Calculated properties

| crystal | symmetry | theory | remark | energy of mixing from In4Sb3As and Al4Sb3As in the P-43m structure [meV/atom] |
|---|---|---|---|---|
| Al₂In₂Sb₃As | No. 35 | revPBE+D3(BJ) | doubtful: it includes the strain energy of another functional's geometry | 8.965 |